1. H-transfer step from adsorbed Ru(CH2CHCH2)2 to the Ru(0001) surface, Ru(CH2CHCH2)2* → Ru(CH2CHCH2)(CH2CHCH)* + H*: harmonic transition-state theory on r2SCAN+rVV10//rev-vdW-DF2 (remark: the same calculation in rev-vdW-DF2 missed its lab check on barriers; the barrier may be far too high, as the path may not begin at the reactant's lowest pose) base-10 logarithm of the forward reaction rate constant in s⁻¹ at 200 °C 8.2, base-10 logarithm of the forward reaction rate constant in s⁻¹ at 300 °C 9.1, base-10 logarithm of the forward reaction rate constant in s⁻¹ at 400 °C 9.8, base-10 logarithm of the per-site reverse rate constant in s⁻¹ at 300 °C and unit coverages 3.2